Computed values

Crystal, Symmetry, Case, Method, Chemical ordering energy from a cluster expansion fitted to a machine-learning potential [meV per atom]
TaPd12In3, P4/mmm, pair: In Ta, "PET-MAD, in a cluster expansion on structures that the potential relaxed and DFT didn't", -10